Simulation summary

Co₃NiRu₂(112̄0) (space group P3m1), 6.5 Å film by HSE06 → theoretical energy gap 0.00 eV
FeNi₅Pd₂ (space group I4/mmm) by optPBE-vdW → density of states within about 0.4 eV of the Fermi energy 1.089 states/eV per atom, spin polarization around the Fermi energy -45.87 %, largest local magnetic moment (spin contribution) 2.836 μB
Ta2CrPd9 (space group P4/mmm) by PBEsol+DMFT → maximum dynamically screened moment of a d shell in the paramagnetic state 4.431 μB, largest instantaneous d-electron local moment 4.500 μB
fluorite-type PtSn2 (space group Fm-3m), Sb substituting for Sn, 1 in 16 by LDA → density of states within about 0.4 eV of the Fermi energy 0.396 states/eV per atom
ordered PtSe₁.₈Te₀.₂ (space group P3m1), neutral Te self-interstitial (Teᵢ), 45-atom cell, from the pure elements by HSE06+D3(BJ) (remark: doubtful: it includes the strain energy of another functional's geometry) → defect formation energy 0.97 eV
AsGa₄NP₂ (space group Pm), C substituting for N (C_{N}), 1 in 4 by HSE06 → theoretical ε(lowest unoccupied) − ε(highest occupied) 0.000 eV
AgGaO₄Pt (space group Imma), Mn substituting for Ag (Mn_{Ag}), 1 in 4 by PBEsol (remark: doubtful: the moment doesn't fit the electron count, so bands are partly filled on this k-mesh) → total magnetic moment per cell 4.258 μB, largest local magnetic moment (spin contribution) 4.048 μB
Fe₃Ge₂La (space group P6₃/mmc), As substituting for Ge (As_{Ge}), 1 in 12 by PBEsol+DMFT → maximum dynamically screened moment of a d shell in the paramagnetic state 2.377 μB, largest instantaneous d-electron local moment 2.640 μB
Ti6CoGa2 (space group P-62m), neutral H interstitial, 27-atom cell by HSE06 → density of states within about 0.4 eV of the Fermi energy 0.745 states/eV per atom
Al₂LaMgPt₄(112̄0) (space group R3̄m), 8.6 Å film by HSE06 → theoretical energy gap 0.00 eV
Ru₃Sc₂Sn (space group P3̄m1), Ir substituting for Ru (Ir_{Ru}) (next to 6 Sc and 2 Sn), 1 in 18 by HISS → density of states within about 0.4 eV of the Fermi energy 0.383 states/eV per atom
Fe4CoSi (space group P4/mmm) by LDA → theoretical energy gap 0.00 eV
CaINSr (space group P6₃mc) by HSE06 → theoretical largest spacing between adjacent energy levels near the Fermi level 3.084 eV, theoretical ε(lowest unoccupied) − ε(highest occupied) 3.084 eV
Ag₅Au₅Ba₂ (space group Pmmm), Cs substituting for Ba (Cs_{Ba}) (next to 12 Ag and 6 Au), 1 in 4 by HSE06 → density of states within about 0.4 eV of the Fermi energy 0.316 states/eV per atom
CuNi₂PdSc₄ (space group R3̄m), Cd substituting for Pd (Cd_{Pd}), 1 in 4 by HSE06 (remark: doubtful: it includes the strain energy of another functional's geometry) → ΔE_sub 1.99 eV
Al₆MnSi₂ (space group P6̄2m) by SevenNet-0 (machine-learned potential) → elastic stiffness c44 17.13 GPa, Poisson's ratio (Hill) 0.405, longitudinal wave velocity of the polycrystalline aggregate 5.362 km s⁻¹, isotropic aggregate V_S 2.147 km s⁻¹, Debye temperature derived from elastic moduli 290.5 K
Ga₅HfMg₂ (space group C2/m), Sn substituting for Ga (Sn_{Ga}) (next to 8 Ga and 4 Hf), 1 in 20 by PET-OMAD-S (machine-learned potential) → ΔE_sub 0.52 eV
Co₂Ni₂Pd(110) (space group I4/mmm), 7.2 Å film by HISS → WF 4.45 eV
ClCs₃F₂(101̄0) (space group P3̄m1), 3.8 Å film by SevenNet-l3i5 (machine-learned potential) → surface energy γ 0.21 J m⁻²
Cs2K2ZnBi2 (space group R-3m) by PBEsol → ρ 4.110 g/cm3, mean nearest-neighbor separation 3.193 angstrom, a-axis length 6.326 angstrom, c-axis length 28.93 angstrom, average Bi nearest-neighbor distance 2.557 angstrom
HfRuRhIn (space group F-43m), neutral Ru-on-Hf antisite, 32-atom cell, from the pure elements by optB88-vdW (remark: doubtful: it includes the strain energy of another functional's geometry) → defect formation energy 3.81 eV
ordered Hg₀.₅Zn₀.₅Se₀.₅Te₀.₅ (space group P3m1), neutral Hg antisite on the Zn site (Hg_{Zn}) (next to 4 Te), 32-atom cell, from the pure elements by mBEEF (remark: doubtful: it includes the strain energy of another functional's geometry) → defect formation energy 0.64 eV
Pd₂Pt₄V (space group C2/m) by PBEsol → minimum optical phonon frequency ω_min at the Γ point (imaginary modes negative) 102.2 cm^-1
Ag₂Mg₃Rh(110) (space group P4/mmm), 11.2 Å film by WC (remark: doubtful: it includes the strain energy of another functional's geometry) → surface energy γ 1.33 J m⁻²